First-principles data

crystal & space group & system & theory & result \\
\hline
SrNiSb2O6 & R3 & on the lattice of SrPdSb2O6 & r²SCANh & net spin moment 0.20 μ_B/atom \\
triclinic C$_{8}$H$_{26}$Al$_{2}$N$_{4}$ & P$\bar{1}$, No. 2 & - & r²SCAN+rVV10 & directionally averaged hole effective mass (harmonic mean) 2.906 m_e \\
Ag4Co & Ibam & +0.75% uniaxial strain along [100] & PBEsol & net spin moment 0.32 μ_B/atom \\
Co3Bi & I4/mmm & - & PET-OMat-S (machine-learned potential) & average volume per atom 13.7 Å^3/atom \\